Computed values

When orthorhombic barium copper selenide BaCu₂Se₂ (Pnma, No. 62) is calculated with AMSET without the carriers' screening of phonons (r2SCAN's bands fitted to HSE06's, with spin-orbit coupling), the POP share of the total hole scattering rate at 900 K (pure crystal) is 99 %, the AMSET p-type PF_best/PF_worst at 900 K and the optimal doping for the best axis is 3.9, the peak thermoelectric power factor (PF) for holes along the most favorable axis calculated with AMSET at 900 K is 8.4 μW/(cm K²), the hole conductivity σp from AMSET (10¹⁹ holes/cm³, 900 K) is 11 S/cm and the AMSET carrier mobility at a p-type doping level of 10¹⁹ cm⁻³ and T = 900 K is 7 cm²/Vs. When the (111) surface of cubic BaCl2 (Fm-3m) is calculated with r2SCAN+rVV10, the specific surface energy is 0.29 J m⁻². We ran r2SCAN+rVV10 on MgIn2N2 (R-3m) and found that its net magnetic moment μ is 0.00 μB/atom. We ran r2SCAN+U on MgV13O18 (P1) and found that its max. atomic moment is 1.96 Bohr magnetons, its Js is 0.00 T and its energy of the lowest non-ferromagnetic order relative to the ferromagnetic state is -126 meV per magnetic atom. We ran r²SCAN on hexagonal intermetallic SmPd₂Al₃ (P6/mmm, No. 191) and found that its formation energy per atom is -0.90 eV/atom. We ran r²SCAN on monoclinic calcium zinc silicide Ca₂ZnSi (P2₁/m, No. 11) and found that its net magnetic moment μ is 0.00 μB/atom. We ran G0W0@r2SCAN on trigonal Sc₃As₂S (P3̄m1, No. 164) and found that its excited-electron lifetime at 2 eV from one-shot GW is 3.8 fs, its single-shot GW inelastic MFP of excited electrons at 2 eV is 0.93 nm, its single-shot GW inelastic MFP of excited electrons at 5 eV is 0.6 nm, its τh at 2 eV (G₀W₀) is 18.2 fs and its G0W0 hole inelastic mean free path at 2 eV is 6.9 nm. When the (100) face of monoclinic LaAsP₄ (P2₁/m, No. 11) is calculated with r²SCAN (remark: perhaps lowered by a distortion), the specific surface energy is 0.64 J m⁻². When monoclinic Li₅PSe₄Cl₂ (Cm, No. 8) is calculated with BSE on r2SCAN, the Cl K-edge XLD is 0.05 Mb and the BSE depth of the lowest-energy Cl K-edge XAS peak below the CBM is -3.2 eV. We ran r²SCAN on hexagonal GaNaCs₂F₆ and found that its G-modulus is 20 GPa and its Young's modulus E is 52 GPa. We ran GGA-PBEsol on the (101) face of orthorhombic terbium cobalt germanide Tb₂Co₃Ge₅ (Ibam, No. 72) and found that its electron work function is 4.18 eV. When trigonal cadmium manganese telluride Cd₂MnTe₃ (P3m1, No. 156) (start: HSE06) is calculated with G0W0@HSE06, the bandgap from single-shot GW on top of HSE06 is 2.34 eV, the spin-conserving Eg^dir (G0W0/HSE06) is 2.34 eV, the spin splitting of the conduction band edge (HSE06+G0W0) is 0.00 eV and the VBM spin splitting (G0W0, HSE06 starting point) is 0.00 eV. We ran r2SCAN+U on Y2W2O7 (C2/m) and found that its volumetric mass density is 7.98 g cm⁻³ and its E_compound − E_competing phases is 52 meV per atom. We ran r²SCAN on tetragonal intermetallic FeCoAl₄ (P4/mmm, No. 123) and found that its max. atomic moment is 0.96 Bohr magnetons, its Js is 0.00 T, its Fermi-level spin polarization magnitude is 0.00 % and its energy of the lowest non-ferromagnetic order relative to the ferromagnetic state is -16 meV per magnetic atom. We ran r2SCAN+rVV10 on TlIn4 (I4/m) and found that its volume is 26.4 A^3/atom. When tetragonal silver gallium tin selenide AgGaSnSe₄ (I4̄, No. 82) is calculated with Boltzmann equation in r2SCAN+rVV10, the wave-like tunneling fraction of the lattice thermal conductivity at 300 K from the Boltzmann transport equation with r2SCAN is 2.80 %, the ratio of largest to smallest principal lattice thermal conductivity at 300 K from the phonon Boltzmann equation at the r²SCAN level is 1.12, the lowest principal lattice thermal conductivity at 300 K from the phonon Boltzmann equation with r2SCAN force constants is 2.03 W m⁻¹ K⁻¹, the r2SCAN BTE mode-averaged phonon linewidth normalized by frequency at 300 K is 1.97 % and the Tr(κL)/3 at 300 K from DFT (r2SCAN) and the Boltzmann transport equation is 2.12 W m⁻¹ K⁻¹. When the (311) face of cubic NbHfSrBaO₆ (F4̄3m, No. 216) is calculated with r²SCAN, the specific surface energy is 1.48 J m⁻². When hexagonal strontium aluminum nitride Sr₃AlN₃ (P6₃/m, No. 176) is calculated with r²SCAN, the frequency of the lowest-lying optical mode is 100 cm-1 and the Reststrahlen band width (Re ε < 0) within 770–1250 cm⁻¹ is 0 cm-1. When orthorhombic CoCu₂TeO₆ (I2₁2₁2₁, No. 24) is calculated with r2SCAN+U, the formation energy per atom is -1.07 eV/atom. We ran full matrix elements in PBEsol, on HSE06's bands on monoclinic ZnCu₂SiTe₂S₂ (C2, No. 5) and found that its mobility of electrons from a full-matrix-element calculation is 940 cm²/Vs. We ran DD-r2SCANH on monoclinic B₄C (Cm, No. 8) and found that its DD-r²SCANH Eg(min. direct) − Eg(fundamental) is 0.31 eV. When monoclinic manganese carbide Mn₅C₂ (C2/c, No. 15) is calculated with r²SCAN, the G-modulus is 80 GPa and the Young's modulus E is 201 GPa. When hexagonal zinc titanium nitride ZnTi₄N₃ (P6₃/mmc, No. 194) is calculated with phonons alone in r2SCAN, at 300 K, the r2SCAN electron mean free path at 300 K is 2.7 nm. We ran r²SCAN on cubic perovskite SrNbO3 (Pm-3m) and found that its formation energy per atom is -3.09 eV/atom.